Calculated properties

Hf2AuAl3 in R-3m
functional: r²SCAN
magnitude of the Au quadrupole coupling constant: 147 MHz
highest nuclear quadrupole resonance frequency of gold: 73.6 MHz

RhPtAuIn in Pmmm
functional: r²SCAN
magnitude of the Au quadrupole coupling constant: 133 MHz
highest nuclear quadrupole resonance frequency of gold: 66.4 MHz

La2Au2Ga3 in C2/m
functional: r²SCAN
magnitude of the Au quadrupole coupling constant: 131 MHz
highest nuclear quadrupole resonance frequency of gold: 69.5 MHz

Li2IrO4 in C2/m
functional: r²SCAN
magnitude of the Ir quadrupole coupling constant: 188 MHz
highest nuclear quadrupole resonance frequency of iridium: 101 MHz

Sr2HgI4 in R-3m
functional: r2SCAN+rVV10
magnitude of the Hg quadrupole coupling constant: 9.92 MHz
highest nuclear quadrupole resonance frequency of mercury: 4.96 MHz

Ba6IrPt2Au in R3
functional: r²SCAN
magnitude of the Au quadrupole coupling constant: 106 MHz
highest nuclear quadrupole resonance frequency of gold: 53.2 MHz

CsIrPoO6 in Imma
functional: r²SCAN
magnitude of the Ir quadrupole coupling constant: 136 MHz
highest nuclear quadrupole resonance frequency of iridium: 73.7 MHz
(V_xx − V_yy)/V_zz at the Po site: 0.30

MgAu2F12 in P-4m2
functional: r2SCAN+rVV10
magnitude of the Au quadrupole coupling constant: 242 MHz
highest nuclear quadrupole resonance frequency of gold: 121 MHz

BaIrIn4 in Pmma
functional: r²SCAN
magnitude of the Ir quadrupole coupling constant: 40.0 MHz
highest nuclear quadrupole resonance frequency of iridium: 22.3 MHz

SrAuIn2 in P21/m
functional: r²SCAN
magnitude of the Au quadrupole coupling constant: 178 MHz
highest nuclear quadrupole resonance frequency of gold: 92.8 MHz

Mg3TiIr4 in P4/mmm
functional: r²SCAN
magnitude of the Ir quadrupole coupling constant: 86.8 MHz
highest nuclear quadrupole resonance frequency of iridium: 43.4 MHz

YAgHg2F8 in I422
functional: r²SCAN
magnitude of the Hg quadrupole coupling constant: 170 MHz
highest nuclear quadrupole resonance frequency of mercury: 89.0 MHz